Calculated properties

r²SCAN predicts that Hf2S3 [R-3, No. 148] has an ε″ (interband, 0.5 eV) of 14, an ε″ (interband, 0.75 eV) of 20, an ε″ (interband, 1 eV) of 19, an ε″ (interband, 1.25 eV) of 16, an ε″ (interband, 1.5 eV) of 14 and an ε″ (interband, 2 eV) of 5.8.